{"compound": "triclinic V3S5", "space_group": "P1, #1", "system": "neutral S vacancy defect (site 2 of 10), 32-atom cell, V-rich", "method": "DFT (PBEsol)", "E_form [eV]": 1.01}
{"compound": "rhombohedral Sr3Sb2S4Te2", "space_group": "R-3m, #166", "system": "neutral S vacancy defect (next to 3 Sb and 3 Sr), 33-atom cell", "method": "HSE06+D3(BJ)", "theoretical maximum bandgap in the neighbourhood of the Fermi energy [eV]": 0.678, "theoretical energy gap between occupied and unoccupied states [eV]": 0.678}
{"compound": "tetragonal Cu3Ta", "space_group": "P4/mmm, #123", "system": "Ni-for-Cu substitution (13-fold site), 1 in 24", "method": "DFT (r2SCAN)", "electronic DOS in a window of about ±0.4 eV centered on the Fermi energy [states/eV per atom]": 0.567}
{"compound": "hexagonal Sn3Rh2RuMg3 (10-10)", "space_group": "P-62m, #189", "system": "13.0 Å film", "method": "DFT (PBEsol)", "specific surface energy [J m⁻²]": 1.38}